Simulation summary

Q: What does HSE06 give for GaCuPdBa (space group R3m, No. 160)?
A: The formation energy from the elements is -0.54 eV per atom.

Task: estimate the vdW-DF3-opt1 result for CuZn2Au6 (space group P-1, No. 2).
Answer: formation energy from the elements -0.13 eV per atom

Task: estimate the PBEsol result for Nb4PdAg (space group Cmmm) (on the lattice of Zr4PdAg) (remark: without LO-TO splitting).
Answer: highest optical phonon frequency at Γ 116 1/cm

Task: estimate the HSE06 result for Zn5HgS5Se (space group P3m1, No. 156).
Answer: computed energy band gap 1.87 eV

Task: estimate the PET-MAD-S 1.6 (machine-learned potential) result for AgCuMg2Ba2 (space group Imma, No. 74).
Answer: atomic volume 30.3 Å^3/atom

Q: What does PBEsol+SOC give for Co2SrAs2 (space group I4/mmm, No. 139)?
A: The density of states within about 0.2 eV of the Fermi energy is 0.646 states/eV per atom, the maximum spin magnetic moment on a single atom is 0.544 Bohr magnetons and the largest absolute orbital contribution to an atom's magnetic moment is 0.023 Bohr magnetons.

Task: estimate the r2SCAN+rVV10 result for LiInCaS3 (space group C2/m, No. 12).
Answer: formation energy from the elements -1.56 eV per atom

Q: What does HSE06 give for B2 PdMn (-1.2% biaxial strain parallel to (001)) (remark: not the ground state; without LO-TO splitting)?
A: The highest optical phonon frequency at Γ is 197 1/cm.

Task: estimate the rMS-RPBEl result for YAgO2 (space group P2/m).
Answer: atomic volume 16.0 Å^3/atom

Q: What does optPBE-vdW give for BiSc2NaO6 (space group R3, No. 146) (under 4 GPa pressure)?
A: The minimum optical phonon frequency ω_min at the Γ point (imaginary modes negative) is 150.5 1/cm.

Task: estimate the r²SCAN result for NbRuNiAl (space group I-4m2).
Answer: density of states within about 0.2 eV of the Fermi energy 0.608 states/eV per atom and mean Fermi velocity ⟨v_F⟩ 2.450 10⁵ m/s

Task: estimate the HSE06 result for Ti3Nb3Ir2 (space group R32) (remark: doubtful: it includes the strain energy of another functional's geometry).
Answer: formation energy from the elements -0.62 eV per atom